DFT results

Cr2ZnSe4 [Fd-3m], neutral V_Zn center, Zn-rich conditions by DFT (r2SCAN) -> E_form 2.44 eV
β-MoMgO4, neutral V_Mo center, Wyck. 4h, x/a = 0, y/b = 0.25, z/c = 0.5, Mo-rich chemical potentials by DFT (r2SCAN) -> E_form 11.77 eV